Simulation summary

ωB97M-V/SMD//B3LYP-D4 predicts that the second transition state in the aqueous cleavage of the Al-As bond of AlCl2(H2O)-AsH2 (a cluster model of AlAs) by HCl (3 further explicit waters, etchant at 1 mol/L, its parts already together, a path on which the metal first binds the new group; at this point: Al-Cl forms) has a Wiberg bond index of the Al–As bond to the leaving group of 0.52, a central Al atomic charge (IAO) of 1.02 e, an IAO-derived partial atomic charge on the As being displaced of 0.31 e and a Wiberg bond index of the forming Al–Cl bond of 0.19.
ωB97M-V/SMD//B3LYP-D4 predicts that INT2 for Al–As cleavage by H3PO4 in the AlAs cluster model Al(OH)2(H2O)-AsH2 in aqueous solution (3 further explicit waters, etchant at 1 mol/L, a path on which the metal first binds the new group; at this point: with the bond whole and a new group other than water on the metal) has a Wiberg bond index of the Al–As bond to the leaving group of 0.72, a central Al atomic charge (IAO) of 1.25 e and an IAO-derived partial atomic charge on the As being displaced of -0.36 e.
ωB97M-V/SMD//B3LYP-D4 gives transition state 3 in the aqueous-phase Al–As scission of the AlAs model cluster AlCl2(H2O)-AsH2 by HCl (3 further explicit waters, etchant at 1 mol/L, its parts already together, a path on which the metal first binds the new group; at this point: Al-As breaks) (remark: the vibrations don't confirm a saddle) a Wiberg bond index of the Al–As bond to the leaving group of 0.11, a central Al atomic charge (IAO) of 1.07 e and an IAO-derived partial atomic charge on the As being displaced of 0.14 e.